Simulation summary

r²SCAN run on CuAuS (Pbcm), temperature: 100 finished: largest eigenvalue of κ_lat (r2SCAN, phonon BTE, T = 100 K) = 4.31 W/m-K, isotopically pure average lattice thermal conductivity at 100 K (r2SCAN, BTE) = 2.38 W/m-K, four-phonon contribution to the total scattering rate of heat-carrying phonons at 100 K (BTE, r2SCAN) = 14.1 %, κ-weighted median phonon MFP (r2SCAN, BTE, 100 K) = 12.6 nm, κL along a at 100 K (BTE, r2SCAN) = 0.81 W/m-K, lattice thermal cond. κ_latt ∥ b (T = 100 K, r2SCAN, Boltzmann eq.) = 1.82 W/m-K
r²SCAN run on ScInF₆ (R3̄), temperature: 100 finished: largest eigenvalue of κ_lat (r2SCAN, phonon BTE, T = 100 K) = 14.83 W/m-K, isotopically pure average lattice thermal conductivity at 100 K (r2SCAN, BTE) = 11.23 W/m-K, four-phonon contribution to the total scattering rate of heat-carrying phonons at 100 K (BTE, r2SCAN) = 6.6 %, κ-weighted median phonon MFP (r2SCAN, BTE, 100 K) = 49.0 nm, κL along a at 100 K (BTE, r2SCAN) = 9.43 W/m-K, lattice thermal cond. κ_latt ∥ b (T = 100 K, r2SCAN, Boltzmann eq.) = 9.43 W/m-K
r²SCAN run on Ba₄Ta₂O₉ (P321), temperature: 100 finished: largest eigenvalue of κ_lat (r2SCAN, phonon BTE, T = 100 K) = 4.27 W/m-K, isotopically pure average lattice thermal conductivity at 100 K (r2SCAN, BTE) = 3.99 W/m-K, four-phonon contribution to the total scattering rate of heat-carrying phonons at 100 K (BTE, r2SCAN) = 3.7 %, κ-weighted median phonon MFP (r2SCAN, BTE, 100 K) = 122.5 nm, κL along a at 100 K (BTE, r2SCAN) = 3.79 W/m-K, lattice thermal cond. κ_latt ∥ b (T = 100 K, r2SCAN, Boltzmann eq.) = 3.79 W/m-K
r²SCAN run on Sr₂ScSbO₆ (P2₁/c), temperature: 100 finished: largest eigenvalue of κ_lat (r2SCAN, phonon BTE, T = 100 K) = 12.71 W/m-K, isotopically pure average lattice thermal conductivity at 100 K (r2SCAN, BTE) = 11.35 W/m-K, four-phonon contribution to the total scattering rate of heat-carrying phonons at 100 K (BTE, r2SCAN) = 4.9 %, κ-weighted median phonon MFP (r2SCAN, BTE, 100 K) = 119.5 nm, κL along a at 100 K (BTE, r2SCAN) = 10.84 W/m-K, lattice thermal cond. κ_latt ∥ b (T = 100 K, r2SCAN, Boltzmann eq.) = 12.71 W/m-K
r²SCAN run on K₂SiAs₂ (Ibam), temperature: 100 finished: largest eigenvalue of κ_lat (r2SCAN, phonon BTE, T = 100 K) = 8.10 W/m-K, isotopically pure average lattice thermal conductivity at 100 K (r2SCAN, BTE) = 4.87 W/m-K, four-phonon contribution to the total scattering rate of heat-carrying phonons at 100 K (BTE, r2SCAN) = 4.1 %, κ-weighted median phonon MFP (r2SCAN, BTE, 100 K) = 75.2 nm, κL along a at 100 K (BTE, r2SCAN) = 3.69 W/m-K, lattice thermal cond. κ_latt ∥ b (T = 100 K, r2SCAN, Boltzmann eq.) = 2.67 W/m-K
r2SCAN+rVV10 run on Ag₂AlBS₄ (I4̄), temperature: 100 finished: largest eigenvalue of κ_lat (r2SCAN, phonon BTE, T = 100 K) = 4.57 W/m-K, isotopically pure average lattice thermal conductivity at 100 K (r2SCAN, BTE) = 4.23 W/m-K, four-phonon contribution to the total scattering rate of heat-carrying phonons at 100 K (BTE, r2SCAN) = 15.3 %, κ-weighted median phonon MFP (r2SCAN, BTE, 100 K) = 32.1 nm, κL along a at 100 K (BTE, r2SCAN) = 4.57 W/m-K, lattice thermal cond. κ_latt ∥ b (T = 100 K, r2SCAN, Boltzmann eq.) = 4.57 W/m-K